Simulation summary

DFT-r2SCAN run on Bi2Fe2O7 [Ima2], (110) surface finished: surface energy = 0.68 J/m²
r²SCAN+rVV10 run on BiScTe3 [P4/nmm] finished: volume = 29.8 Å³ per atom